DFT results

We ran r²SCAN+rVV10 on C28H29NO5 (space group #1) and found that its mean atomic volume is 9 Å3/atom.
We ran r²SCAN on ordered PbHf0.5Ti0.5O3 (space group #107) and found that its mean atomic volume is 13 Å3/atom.
When CsMg4Sb2As (space group #123) is calculated with r²SCAN+rVV10, the mean atomic volume is 30 Å3/atom.
When CuMgAs2O7 (space group #14) is calculated with r²SCAN, the mean atomic volume is 12 Å3/atom.